Computed values

Q: What does HSE06+SOC give for MgS₀.₈₇₅Te₀.₁₂₅/Zn₀.₃₁₂₅Cd₀.₅₆₂₅Mg₀.₁₂₅S, coherently strained to (001)-oriented Zn₀.₈₇₅Cd₀.₁₂₅Se?
A: The E_c(second layer) - E_c(first layer) is -0.978 eV, the E_v(first layer) - E_v(second layer) is 0.164 eV, the calculated E_g(first layer) is 3.43 eV and the calculated E_g(second layer) is 2.61 eV.

Q: What does HSE06+SOC give for In₀.₆₂₅Ga₀.₃₇₅Sb/In₀.₄₃₇₅Al₀.₅₆₂₅As₀.₅₆₂₅Sb₀.₄₃₇₅, coherently strained to (001)-oriented In₀.₂₅Al₀.₇₅Sb?
A: The E_c(second layer) - E_c(first layer) is 0.159 eV, the E_v(first layer) - E_v(second layer) is 0.493 eV, the calculated E_g(first layer) is 0.177 eV and the calculated E_g(second layer) is 0.830 eV.

Q: What does HSE06+SOC give for CdTe/Zn₀.₁₂₅Cd₀.₅Mg₀.₃₇₅Te, coherently strained to (001)-oriented CdTe?
A: The E_c(second layer) - E_c(first layer) is 0.351 eV, the E_v(first layer) - E_v(second layer) is 0.206 eV, the calculated E_g(first layer) is 1.27 eV and the calculated E_g(second layer) is 1.82 eV.

Q: What does HSE06+SOC give for GaAs₀.₅Sb₀.₅/AlAs, coherently strained to (001)-oriented In₀.₀₄₄Ga₀.₉₅₆As?
A: The E_c(second layer) - E_c(first layer) is -0.117 eV, the E_v(first layer) - E_v(second layer) is 1.24 eV, the calculated E_g(first layer) is 0.864 eV and the calculated E_g(second layer) is 1.99 eV.

Task: estimate the HSE06+SOC result for Hg₀.₆₈₇₅Zn₀.₃₁₂₅Te/Hg₀.₅₆₂₅Mg₀.₄₃₇₅Te, coherently strained to (001)-oriented CdTe.
Answer: E_c(second layer) - E_c(first layer) 0.422 eV, E_v(first layer) - E_v(second layer) 0.369 eV, calculated E_g(first layer) 0.176 eV and calculated E_g(second layer) 0.968 eV

Task: estimate the HSE06+SOC result for Zn₀.₅₆₂₅Cd₀.₄₃₇₅Se/Zn₀.₆₂₅Mg₀.₃₇₅Se₀.₇₅Te₀.₂₅, coherently strained to (001)-oriented InP.
Answer: E_c(second layer) - E_c(first layer) 0.504 eV, E_v(first layer) - E_v(second layer) -0.0777 eV, calculated E_g(first layer) 1.78 eV and calculated E_g(second layer) 2.20 eV

Q: What does HSE06+SOC give for GaN/In₀.₁₂₅Al₀.₈₇₅N, coherently strained to (101̄0)-oriented GaN?
A: The E_c(second layer) - E_c(first layer) is 0.519 eV, the calculated E_g(first layer) is 3.22 eV and the calculated E_g(second layer) is 4.14 eV.

Task: estimate the HSE06+SOC result for In0.4375Ga0.5625As/In0.625Ga0.375As0.5P0.5 on In0.375Al0.625As(001).
Answer: E_c(second layer) - E_c(first layer) 0.164 eV, E_v(first layer) - E_v(second layer) 0.209 eV, calculated E_g(first layer) 0.719 eV and calculated E_g(second layer) 1.09 eV

Q: What does a dielectric-dependent hybrid+SOC give for β-Ga₂O₃/β-AlIn₀.₂₅Ga₀.₇₅O₃, coherently strained to (010)-oriented β-Ga₂O₃?
A: The E_c(second layer) - E_c(first layer) is 0.623 eV, the calculated E_g(first layer) is 5.04 eV and the calculated E_g(second layer) is 5.73 eV.

Q: What does HSE06+SOC give for AlAs₀.₂₅Sb₀.₇₅/Hg₀.₂₅Zn₀.₇₅Te, coherently strained to (110)-oriented GaSb (remark: this method failed a lab check: barrier for electrons)?
A: The E_c(second layer) - E_c(first layer) is -0.245 eV.

Q: What does HSE06+SOC give for GaP0.4375Sb0.5625/InAs0.9375P0.0625 on InP(001)?
A: The E_c(second layer) - E_c(first layer) is -0.846 eV, the E_v(first layer) - E_v(second layer) is 0.232 eV, the calculated E_g(first layer) is 1.00 eV and the calculated E_g(second layer) is 0.388 eV.

Q: What does HSE06+SOC give for CdSe/Zn0.75Cd0.25Se0.5Te0.5 on Zn0.125Cd0.875Se(001)?
A: The E_c(second layer) - E_c(first layer) is 0.740 eV, the E_v(first layer) - E_v(second layer) is -0.483 eV, the calculated E_g(first layer) is 1.37 eV and the calculated E_g(second layer) is 1.63 eV.

Q: What does HSE06+SOC give for GaAs₀.₅₆₂₅Sb₀.₄₃₇₅/In₀.₅₆₂₅Al₀.₃₁₂₅Ga₀.₁₂₅As, coherently strained to (001)-oriented InP?
A: The E_c(second layer) - E_c(first layer) is -0.134 eV, the E_v(first layer) - E_v(second layer) is 0.512 eV, the calculated E_g(first layer) is 0.690 eV and the calculated E_g(second layer) is 1.07 eV.

Q: What does HSE06+SOC give for In₀.₄₃₇₅Ga₀.₅₆₂₅Sb/In₀.₃₁₂₅Al₀.₆₈₇₅As₀.₃₁₂₅Sb₀.₆₈₇₅, coherently strained to (001)-oriented In₀.₂₅Al₀.₇₅Sb?
A: The E_c(second layer) - E_c(first layer) is 0.471 eV, the E_v(first layer) - E_v(second layer) is 0.376 eV, the calculated E_g(first layer) is 0.256 eV and the calculated E_g(second layer) is 1.10 eV.

Task: estimate the HSE06+SOC result for InP/Zn0.1875Mg0.8125Se on InP(110) (remark: this method failed a lab check: barrier for electrons).
Answer: E_c(second layer) - E_c(first layer) 0.627 eV

Task: estimate the HSE06+SOC result for MgS/MgS₀.₇₅Te₀.₂₅, coherently strained to (001)-oriented GaAs.
Answer: E_c(second layer) - E_c(first layer) -0.0288 eV, calculated E_g(first layer) 4.53 eV and calculated E_g(second layer) 2.95 eV

Task: estimate the HSE06+SOC result for InAs0.9375P0.0625/InAs0.375P0.625 on InAs0.5P0.5(001).
Answer: E_c(second layer) - E_c(first layer) 0.260 eV, E_v(first layer) - E_v(second layer) 0.269 eV, calculated E_g(first layer) 0.375 eV and calculated E_g(second layer) 0.903 eV

Task: estimate the HSE06+SOC result for In₀.₅Ga₀.₅As/Al₀.₄₃₇₅Ga₀.₅₆₂₅As₀.₉₃₇₅Sb₀.₀₆₂₅, coherently strained to (001)-oriented AlAs.
Answer: E_c(second layer) - E_c(first layer) 0.698 eV, E_v(first layer) - E_v(second layer) 0.289 eV, calculated E_g(first layer) 0.767 eV and calculated E_g(second layer) 1.75 eV

Q: What does HSE06+SOC give for In₀.₄₃₇₅Ga₀.₅₆₂₅As₀.₆₂₅P₀.₃₇₅/AlAs, coherently strained to (001)-oriented GaAs?
A: The E_c(second layer) - E_c(first layer) is 0.272 eV, the E_v(first layer) - E_v(second layer) is 0.499 eV, the calculated E_g(first layer) is 1.20 eV and the calculated E_g(second layer) is 1.97 eV.

Task: estimate the HSE06+SOC result for GaAs₀.₆₈₇₅Sb₀.₃₁₂₅/Al₀.₈₇₅Ga₀.₁₂₅As, coherently strained to (001)-oriented AlAs.
Answer: E_c(second layer) - E_c(first layer) 0.102 eV, E_v(first layer) - E_v(second layer) 0.981 eV, calculated E_g(first layer) 0.900 eV and calculated E_g(second layer) 1.98 eV

Q: What does HSE06+SOC give for In₀.₁₈₇₅Ga₀.₈₁₂₅As₀.₆₈₇₅Sb₀.₃₁₂₅/AlAs₀.₃₇₅Sb₀.₆₂₅, coherently strained to (001)-oriented InP?
A: The E_c(second layer) - E_c(first layer) is 0.662 eV, the E_v(first layer) - E_v(second layer) is 0.182 eV, the calculated E_g(first layer) is 0.569 eV and the calculated E_g(second layer) is 1.41 eV.

Task: estimate the HSE06+SOC result for Ge0.9375Sn0.0625/Si0.3125Ge0.6875 on Si0.3125Ge0.6875(001).
Answer: E_c(second layer) - E_c(first layer) -0.0344 eV, E_v(first layer) - E_v(second layer) 0.454 eV, calculated E_g(first layer) 0.512 eV and calculated E_g(second layer) 0.931 eV

Q: What does HSE06+SOC give for In₀.₄₃₇₅Ga₀.₅₆₂₅As/In₀.₂₅Ga₀.₇₅As₀.₇₅Sb₀.₂₅, coherently strained to (001)-oriented In₀.₅Al₀.₅As?
A: The E_c(second layer) - E_c(first layer) is 0.160 eV, the E_v(first layer) - E_v(second layer) is -0.255 eV, the calculated E_g(first layer) is 0.645 eV and the calculated E_g(second layer) is 0.550 eV.

Task: estimate the a dielectric-dependent hybrid+SOC result for CaSnO₃/PbTiO₃, coherently strained to (001)-oriented La₀.₅Y₀.₅ScO₃ (remark: this method failed a lab check: barrier for electrons).
Answer: E_c(second layer) - E_c(first layer) -0.545 eV

Task: estimate the HSE06+SOC result for In₀.₁₈₇₅Ga₀.₈₁₂₅Sb/In₀.₀₆₂₅Al₀.₅Ga₀.₄₃₇₅As₀.₃₁₂₅Sb₀.₆₈₇₅, coherently strained to (001)-oriented GaSb.
Answer: E_c(second layer) - E_c(first layer) 0.179 eV, E_v(first layer) - E_v(second layer) 0.368 eV, calculated E_g(first layer) 0.425 eV and calculated E_g(second layer) 0.972 eV

Task: estimate the HSE06+SOC result for In₀.₈₁₂₅Ga₀.₁₈₇₅As/In₀.₅Al₀.₁₈₇₅Ga₀.₃₁₂₅As, coherently strained to (001)-oriented InP.
Answer: E_c(second layer) - E_c(first layer) 0.317 eV, E_v(first layer) - E_v(second layer) 0.192 eV, calculated E_g(first layer) 0.421 eV and calculated E_g(second layer) 0.931 eV

Task: estimate the HSE06+SOC result for GaAs₀.₅Sb₀.₅/Al₀.₅₆₂₅Ga₀.₄₃₇₅As₀.₄₃₇₅Sb₀.₅₆₂₅, coherently strained to (001)-oriented InP.
Answer: E_c(second layer) - E_c(first layer) 0.538 eV, E_v(first layer) - E_v(second layer) 0.170 eV, calculated E_g(first layer) 0.741 eV and calculated E_g(second layer) 1.45 eV

Q: What does HSE06+SOC give for InAs/In₀.₀₆₂₅Al₀.₉₃₇₅As₀.₆₂₅Sb₀.₃₇₅, coherently strained to (001)-oriented InP?
A: The E_c(second layer) - E_c(first layer) is 1.03 eV, the E_v(first layer) - E_v(second layer) is 0.200 eV, the calculated E_g(first layer) is 0.319 eV and the calculated E_g(second layer) is 1.55 eV.

Q: What does HSE06+SOC give for Ge/Si₀.₄₃₇₅Ge₀.₅₆₂₅, coherently strained to (001)-oriented Si₀.₄₃₇₅Ge₀.₅₆₂₅?
A: The E_c(second layer) - E_c(first layer) is -0.186 eV, the E_v(first layer) - E_v(second layer) is 0.456 eV, the calculated E_g(first layer) is 0.688 eV and the calculated E_g(second layer) is 0.958 eV.

Q: What does HSE06+SOC give for In0.5625Ga0.4375As/AlAs0.875Sb0.125 on InP(001)?
A: The E_c(second layer) - E_c(first layer) is 0.673 eV, the E_v(first layer) - E_v(second layer) is 0.263 eV, the calculated E_g(first layer) is 0.601 eV and the calculated E_g(second layer) is 1.54 eV.

Task: estimate the HSE06+SOC result for In₀.₅Ga₀.₅Sb/In₀.₆₂₅Al₀.₃₇₅As₀.₇₅Sb₀.₂₅, coherently strained to (001)-oriented In₀.₂₅Al₀.₇₅Sb.
Answer: E_c(second layer) - E_c(first layer) -0.218 eV, E_v(first layer) - E_v(second layer) 0.374 eV, calculated E_g(first layer) 0.271 eV and calculated E_g(second layer) 0.427 eV

Task: estimate the HSE06+SOC result for In₀.₀₆₂₅Ga₀.₉₃₇₅As₀.₆₈₇₅P₀.₃₁₂₅/AlP, coherently strained to (001)-oriented GaAs.
Answer: E_c(second layer) - E_c(first layer) -0.399 eV, E_v(first layer) - E_v(second layer) 0.811 eV, calculated E_g(first layer) 1.47 eV and calculated E_g(second layer) 1.89 eV